PBEsol on r²SCAN geometries predicts that K solute in hexagonal zirconium boride [P6/mmm] (rich limits set by the pure elements or spontaneous vacancies, ignoring other compounds) (remark: the same calculation in r2SCAN missed its lab check; may not be converged with the cell's size; this route is in doubt) has an equilibrium activation energy of diffusion by Zr vacancies, from its most stable site (Zr-rich) of 11.09 eV and an equilibrium activation energy of diffusion by Zr vacancies, from its most stable site (B-rich) of 7.85 eV.
RPBE on r²SCAN geometries predicts that Hf solute in cubic zirconium monocarbide [Fm$\bar{3}$m] (rich limits set by the pure elements or spontaneous vacancies, ignoring other compounds) (remark: the same calculation in r2SCAN missed its lab check; this route is in doubt) has an equilibrium activation energy of diffusion by Zr vacancies, from its most stable site (Zr-rich) of 11.29 eV and an equilibrium activation energy of diffusion by Zr vacancies, from its most stable site (C-rich) of 10.41 eV.
PBEsol on r²SCAN geometries predicts that Cd solute in cubic zirconium mononitride [Fm$\bar{3}$m] (rich limits set by the pure elements or spontaneous vacancies, ignoring other compounds) (remark: the same calculation in r2SCAN missed its lab check) has an equilibrium activation energy of diffusion by Zr vacancies, from its most stable site (Zr-rich) of 7.01 eV, an equilibrium activation energy of diffusion by N vacancies, from its most stable site (Zr-rich) of 4.94 eV, an equilibrium activation energy of diffusion by Zr vacancies, from its most stable site (N-rich) of 4.04 eV and an equilibrium activation energy of diffusion by N vacancies, from its most stable site (N-rich) of 13.86 eV.